Simulation summary

1. tetragonal TiNbMoAl (P4mm), shear strain of +5.4% between the [001] and [110] directions: r2SCAN meta-GGA average distance from each atom to its closest neighbor 2.666 angstrom, smallest first-neighbour distance of aluminum 2.759 angstrom, longest Al–neighbour distance in the first coordination sphere 3.269 angstrom
2. In3GaS3Se3 (R3), -3% biaxial strain in the (0001) plane, other dimensions held: r2SCAN meta-GGA average distance from each atom to its closest neighbor 2.513 angstrom, smallest first-neighbour distance of selenium 2.594 angstrom, longest Se–neighbour distance in the first coordination sphere 2.779 angstrom
3. MgZnO2 (C2/m), -3% uniaxial strain along [010], other dimensions held: r2SCAN meta-GGA average distance from each atom to its closest neighbor 2.082 angstrom, smallest first-neighbour distance of magnesium 2.067 angstrom, longest Mg–neighbour distance in the first coordination sphere 2.110 angstrom
4. monoclinic Ag3BiS4 (C2/m), at the lattice parameters of Ag3BiSe4: r2SCAN meta-GGA average distance from each atom to its closest neighbor 2.635 angstrom, mean bond length between the S site and its 6 nearest neighbours 2.882 angstrom